Calculated properties

Compound & measured & Functional & ρ [g/cc] & Decomposition energy (negative if stable) [meV atom⁻¹] & Cohesion energy [eV/atom] \\
\hline
anticotunnite Cs$_{2}$Se & Cs2Se (phase not stated): density = 4.39 g/cm³ (pycnometric), cohesive energy = 2.85 eV per atom (heats of formation) & r2SCAN+rVV10 & 4.46 & -177 & 2.74 \\